We ran rev-vdW-DF2 on the reaction Zr(CH3C(CH2)CH3)CpCl2* → ZrCpCl2* + CH3C(CH2)CH3* on Al-terminated D023-ZrAl3(110) and found that its length of the breaking Zr-C bond in the transition state is 3.82 Å, its magnitude of the imaginary frequency at the transition state in the rigid-slab approximation is 36 cm-1, its Bader charge on the adsorbate in the transition state (net) is -1.86 e and its E_ZPE(TS) − E_ZPE(IS) is -0.01 eV.